Simulation summary

Task: estimate the HSE06 result for the (100) LuScO3 surface in Pnma (11.3 Å thin film).
Answer: avg. NN distance r_NN 2.065 Å, distance between the top and bottom atomic planes of the slab 10.03 Å and minimum interatomic distance 1.967 Å